Compound, Symmetry, Theory, Remark, Formation energy [eV per atom], expt.
FeSb2, Pa-3, LDA, doubtful: it includes the strain energy of another functional's geometry, 0.21, FeSb2 (Pnnm): formation enthalpy = -15.1 kJ/mol (298 K)
Ta2Nb3C5, Amm2, r²SCAN, doubtful: it includes the strain energy of another functional's geometry, -0.27, -
SbSeBr, Pnma, PBE+D3, -, -0.54, -
Au2F2O5Pb3, I4/mmm, r²SCAN, doubtful: it includes the strain energy of another functional's geometry, -0.87, -
AgMnAsO4, P-1, PBE+U, -, -1.58, -
Co2O4PdPt, C2/m, r²SCAN, doubtful: it includes the strain energy of another functional's geometry, -1.10, -
AlAs2B, Pmma, rev-vdW-DF2, -, 0.38, -
CHf2N4Zr3, R-3m, SevenNet-l3i5 (machine-learned potential), -, -1.62, -
Ga2InN4Sc, P3m1, r²SCAN, doubtful: it includes the strain energy of another functional's geometry, -0.74, -
AlCu2GaS4, I-4, GGA-PBE, -, -0.70, -
CCuGa, F-43m, PET-OMAD-S (machine-learned potential), -, 0.72, -
MnO6OsSr2, P4/mmm, GGA-PBE, -, -1.99, -